| Compound | Symmetry | Case | Method | a-axis length [Å] | c [Å] | Doped-site bond distance d_avg, averaged over the 6 nearest neighbours [Å] | ΔV/V (per-atom volumes) [%] |
|---|---|---|---|---|---|---|---|
| V3Mo5N8 | P-3m1 | S substituting for N (next to 3 Mo and 3 V), 1 in 16 | r2SCAN meta-GGA | 5.717 | 5.539 | 2.347 | 3.579 |